Computed values

| crystal | symmetry | system | theory | remark | E_form [eV] |
|---|---|---|---|---|---|
| NiAl | Pm-3m | neutral Al vacancy, reconstructed, with one Ni atom moved from its own site to a site of Al, removed Al referred to the pure element | RPBE on rescaled r2SCAN geometries | not checked against measurements | 2.06 |
| Ti₂AlC | P6₃/mmc | neutral vacancy on the Ti sublattice, reconstructed, with one Al atom moved from its own site to a site of Ti, removed Ti referred to the pure element | r2SCAN | not checked against measurements | 4.54 |
| TiAl₃ | I4/mmm | neutral vacancy on the Ti sublattice, removed Ti referred to the pure element | RPBE on rescaled r2SCAN geometries | not checked against measurements | 2.40 |
| Ti₅Si₃ | P6₃/mcm | neutral vacancy on the Si sublattice, removed Si referred to the pure element | r2SCAN+rVV10 on rescaled r2SCAN geometries | not checked against measurements | 4.19 |
| WN | Pm3̄m | neutral vacancy on the N sublattice, removed N referred to the pure element | RPBE on rescaled r2SCAN geometries | not checked against measurements | 2.43 |
| Ta₂AlC | P6₃/mmc | neutral vacancy on the Ta sublattice, removed Ta referred to the pure element | PBEsol on rescaled r2SCAN geometries | not checked against measurements | 3.63 |
| PtAl₂ | Fm3̄m | neutral vacancy on the Pt sublattice, removed Pt referred to the pure element | PBEsol on rescaled r2SCAN geometries | not checked against measurements | 3.54 |
| NbAl₃ | I4/mmm | neutral vacancy on the Nb sublattice, removed Nb referred to the pure element | PBEsol on rescaled r2SCAN geometries | not checked against measurements | 2.49 |